First-principles data

* zirconium dioxide (ZrO2) (space group Pca21, no. 29), interstitial argon atom: HSE06 shortest Ar–Zr bond length, q = +4 2.49 Å, shortest Ar–O bond length, q = 0 2.42 Å, shortest Ar–O bond length, q = -1 2.43 Å, shortest Ar–O bond length, q = -2 2.41 Å